formula, symmetry, method, remark, energy relative to the composition-weighted average of Ag₆InSn and Ag₆InGa in their P4/mmm forms [meV atom⁻¹]
SnGaIn₂Ag₁₂, "I4/mmm, no. 139", rSCAN, doubtful: it includes the strain energy of another functional's geometry, 4.327